First-principles data

Ca₂PtH₄ [I4/mmm]
functional: r2SCAN meta-GGA
ΔHf: -0.7 eV atom⁻¹

Sr4Ag2N [I4/mmm]
functional: GGA-PBEsol
ΔHf: -0.3 eV atom⁻¹